Crystal  System  Theory  Remark  Reaction energy without zero-point or thermal corrections [eV]  ΔG_rxn (200 °C, each gas at 1 bar) [eV]  ΔG_rxn (300 °C, each gas at 1 bar) [eV]  ΔG_rxn (400 °C, each gas at 1 bar) [eV]
the reaction Co(CH2CHCH2)(CO)3(g) + SiH3CH3(g) → CoSi(s) + C2H4(g) + C2H2(g) + 3 CO(g) + 5/2 H2(g)  -  optB88-vdW//rev-vdW-DF2  this method missed its lab check, putting depositions too far uphill  4.51  0.53  -0.20  -0.92
reaction 1/2 [RuF5]2(g) + 5/2 HCOOH(g) → Ru(s) + 5/2 CO2(g) + 5 HF(g)  -  RPBE//rev-vdW-DF2  this method missed its lab check, putting depositions too far uphill  -3.83  -6.85  -7.43  -8.02
reaction Mo(N(CH3)2)4(g) + 2 CH3CH(CH3)OH(g) → Mo(s) + 2 CH3C(CH3)O(g) + 4 HN(CH3)2(g)  -  RPBE//rev-vdW-DF2  this method missed its lab check, putting depositions too far uphill  -0.99  -3.49  -3.98  -4.47
reaction 1.321 TaSi2(s) + TaBr5(g) → 0.4643 Ta5Si3(s) + 5/4 SiBr4(g)  -  r²SCAN+rVV10//rev-vdW-DF2  this method missed its lab check, putting depositions too far uphill  -0.16  -0.28  -0.31  -0.33
reaction Ti(N(CH3)2)3Cp(g) + 8 Al(CH3)2Cl(g) + 9/2 H2(g) → Al3Ti(s) + AlCp(g) + 4 Al(CH3)Cl2(g) + 3 CH3NCH2(g) + 12 CH4(g)  -  RPBE//rev-vdW-DF2  this method missed its lab check, putting depositions too far uphill  -3.90  -6.50  -7.12  -7.71
reaction MoBr4(g) + 2 Si2H6(g) → MoSi2(s) + 2 SiBr2(g) + 6 H2(g), per MoBr4 consumed  -  r²SCAN+rVV10//rev-vdW-DF2  this method missed its lab check, putting depositions too far uphill  -0.75  -3.60  -4.13  -4.66
reaction Nb(CH3)3Cl2(g) + 6 SiH2I2(g) → NbSi2(s) + 3 SiI4(g) + SiCl2(g) + 9/2 H2(g) + 3 CH4(g)  -  r²SCAN+rVV10//rev-vdW-DF2  this method missed its lab check, putting depositions too far uphill  -2.93  -4.64  -4.99  -5.35
the reaction IrH(PF3)4(g) + 23/3 NH3(g) → Ir(s) + 23/6 N2(g) + 4 PH3(g) + 12 HF(g)  -  optB88-vdW//rev-vdW-DF2  this method missed its lab check, putting depositions too far uphill  14.07  4.68  3.06  1.42
reaction Cu(hfac)(vtms)(g) + 3 Al(CH3CH(CH2)CH3)3(g) → CuAl2(s) + Al(CH3CH(CH2)CH3)2(hfac)(g) + vtms(g) + 7/2 CH3CH(CH3)CH3(g) + 7/2 CH3C(CH2)CH3(g)  hfac: hexafluoroacetylacetonate, vtms: vinyltrimethylsilane, SiC5H12  rev-vdW-DF2  this method missed its lab check, putting depositions too far uphill  -2.49  -6.25  -6.99  -7.71
reaction 1/2 [Sc(N(CH3)2)3]2(g) + 3 AlH3(N(CH3)3)(g) → Al3Sc(s) + 3 N(CH3)3(g) + 3 HCN(g) + 6 H2(g) + 3 CH4(g)  -  optB88-vdW//rev-vdW-DF2  this method missed its lab check, putting depositions too far uphill  4.78  -3.35  -4.84  -6.34
reaction Rh(acac)(cod)(g) + 3/2 CH3CH(CH3)OH(g) → Rh(s) + 3/2 CH3C(CH3)O(g) + CH2CO(g) + 5 C2H4(g) + CO(g)  acac: acetylacetonate, cod: 1,5-cyclooctadiene  rev-vdW-DF2  this method missed its lab check, putting depositions too far uphill  5.94  0.20  -0.87  -1.92
reaction Ir(Me-amd)(CO)2(g) + SiH3CH3(g) → IrSi(s) + 3/2 CH3CHNCH3(g) + 1/2 CH2NH(g) + 2 CO(g) + 3/2 H2(g)  Me-amd: N,N'-dimethylacetamidinate  rev-vdW-DF2  this method missed its lab check, putting depositions too far uphill  1.04  -1.38  -1.83  -2.28
reaction 1/2 [NiCl2]2(g) + 1/3 SiH3CH3(g) → Ni(s) + 1/3 SiCl3CH3(g) + HCl(g)  -  RPBE//rev-vdW-DF2  this method missed its lab check, putting depositions too far uphill  -1.39  -1.50  -1.52  -1.54
the reaction Ni(CO)4(g) + SiH3N(CH3)2(g) → NiSi(s) + CH3NCH2(g) + 4 CO(g) + 2 H2(g)  -  r²SCAN+rVV10//rev-vdW-DF2  this method missed its lab check, putting depositions too far uphill  3.45  -0.07  -0.71  -1.35
reaction Ir(acac)(CO)2(g) + 6 Al(CH3)2Cl(g) → IrAl3(s) + AlH2(acac)(g) + 2 AlCl3(g) + 6 C2H2(g) + 2 CO(g) + 11 H2(g)  acac: acetylacetonate  r²SCAN+rVV10//rev-vdW-DF2  this method missed its lab check, putting depositions too far uphill  19.04  8.58  6.91  5.21
the reaction WF6(g) + 5 SiH3N(CH3)2(g) → WSi2(s) + 5 HN(CH3)2(g) + 3 SiF2(g) + 5 H2(g)  -  optB88-vdW//rev-vdW-DF2  this method missed its lab check, putting depositions too far uphill  0.23  -4.09  -4.99  -5.87
reaction 5/3 CuAl2(s) + AlH(CH3)2(g) → 2/3 Al4C3(s) + 5/3 CuAl(s) + 7/2 H2(g)  -  rev-vdW-DF2  this method missed its lab check, putting depositions too far uphill  -0.55  -1.90  -2.07  -2.25
the reaction 3 PtSi(s) + Pt(CH3)2(CO)2(g) → 2 Pt2Si(s) + SiO2(s) + 5/2 C(s) + 3/2 CH4(g)  -  optB88-vdW//rev-vdW-DF2  this method missed its lab check, putting depositions too far uphill  -8.12  -7.62  -7.52  -7.42
reaction Al(CH3CH(CH2)CH3)3(g) + IrH(PF3)4(g) → IrAl(s) + 3 CH3C(CH2)CH3(g) + 4 PF3(g) + 2 H2(g)  -  optB88-vdW//rev-vdW-DF2  this method missed its lab check, putting depositions too far uphill  2.31  -3.41  -4.46  -5.49
reaction Cu(dmap)2(g) + H2(g) → Cu(s) + 2 Hdmap(g)  Hdmap: 1-dimethylamino-2-propanol, dmap: 1-dimethylamino-2-propoxide  RPBE//rev-vdW-DF2  this method missed its lab check, putting depositions too far uphill  -1.83  -1.96  -2.03  -2.09
reaction 2 Ir(acac)(CO)2(g) + 11 AlH3(N(CH3)3)(g) → Ir2Al9(s) + 2 AlH2(acac)(g) + 11 N(CH3)3(g) + 4 CO(g) + 29/2 H2(g)  acac: acetylacetonate  rev-vdW-DF2  this method missed its lab check, putting depositions too far uphill  -5.51  -17.30  -19.55  -21.82
reaction TiBr4(g) + 7/4 N2H4(g) → TiN(s) + 3/4 N2(g) + 4 HBr(g) + NH3(g)  -  r²SCAN+rVV10//rev-vdW-DF2  this method missed its lab check, putting depositions too far uphill  0.00  -2.39  -2.77  -3.15
reaction Al(C2H5)3(g) + RuO4(g) → RuAl(s) + 3/2 C2H4(g) + 3/2 C2H6(g) + 2 O2(g)  -  rev-vdW-DF2  this method missed its lab check, putting depositions too far uphill  2.23  0.25  -0.14  -0.52
reaction CH3CH(CH3)OH(g) → 1/2 C(s) + 1/2 CO2(g) + 2 CH4(g)  -  rev-vdW-DF2  not checked against measurements  -0.65  -1.70  -1.89  -2.07
reaction 2 Ni(CH2CHCH2)Cp(g) + 4 SiHCl3(g) → Ni2Si(s) + 3 SiCl4(g) + 2 CpH(g) + 2 CH3CHCH2(g)  -  r²SCAN+rVV10//rev-vdW-DF2  this method missed its lab check, putting depositions too far uphill  -3.57  -3.94  -4.07  -4.19
reaction TaI5(g) + 9/2 SiH3N(CH3)2(g) → TaSi2(s) + 9/2 CH3NCH2(g) + 5/2 SiI2(g) + 9 H2(g)  -  optB88-vdW//rev-vdW-DF2  this method missed its lab check, putting depositions too far uphill  8.63  0.98  -0.37  -1.74
the reaction Ta(CH3O)5(g) + 3 Al(CH3)3(g) → Al3Ta(s) + 5 CO(g) + 3 H2(g) + 9 CH4(g)  -  rev-vdW-DF2  this method missed its lab check, putting depositions too far uphill  4.46  -3.72  -5.20  -6.65
reaction Al(CH3)3(g) + CoCl2(g) → CoAl(s) + 1/2 C2H6(g) + 2 CH3Cl(g)  -  RPBE//rev-vdW-DF2  this method missed its lab check, putting depositions too far uphill  -1.86  -1.52  -1.47  -1.42
reaction Ti(CH3CH(CH3)O)4(g) + 27/11 Al(CH3)3(g) → TiAl(s) + 16/11 Al(CH3CH(CH3)O)(CH3)2(g) + 28/11 CH3CHCH2(g) + 7/11 CH3CCH(g) + 28/11 CO(g) + 147/22 H2(g)  -  RPBE//rev-vdW-DF2  this method missed its lab check, putting depositions too far uphill  9.87  1.82  0.46  -0.91
reaction TiCpCl3(g) + 21/2 SiH2Cl2(g) → TiSi2(s) + CpH(g) + 7 SiHCl3(g) + 3/2 SiCl2(g) + 13/2 H2(g)  -  RPBE//rev-vdW-DF2  this method missed its lab check, putting depositions too far uphill  2.68  0.26  -0.18  -0.63
overall reaction Ni(CH2CHCH2)2(g) + 6 SiH2I2(g) = NiSi2(s) + 4 SiHI3(g) + 2 CH3CHCH2(g) + 3 H2(g)  -  rev-vdW-DF2  this method missed its lab check, putting depositions too far uphill  -3.14  -4.01  -4.20  -4.41
reaction Rh(EtCp)(chd)(g) → Rh(s) + 35/4 C(s) + 17/4 CH4(g)  chd: 1,3-cyclohexadiene  RPBE//rev-vdW-DF2  this method missed its lab check, putting depositions too far uphill  -4.25  -6.39  -6.79  -7.17